Computed values

| Formula | Space group | System | Functional | Remark | Substitution energy [eV] |
|---|---|---|---|---|---|
| TiSnTaSe$_6$ | P3m1, #156 | point defect $\mathrm{In_{Sn}}$, 1/4 substitution | PET-OMat-S (machine-learned potential) | doubtful: it includes the strain energy of another functional's geometry | 0.13 |